Pb3V2O8 (space group R-3m) by DFT (r2SCAN) (remark: has imaginary modes) -> most imaginary phonon frequency -87 cm-1, highest phonon frequency 931 cm-1, highest longitudinal phonon frequency at gamma 931 cm-1
Ba$_3$GeTe$_4$ (space group Pmn2$_1$, no. 31) by r2SCAN+rVV10 (remark: has imaginary modes) -> most imaginary phonon frequency -37 cm-1, highest phonon frequency 170 cm-1, highest longitudinal phonon frequency at gamma 170 cm-1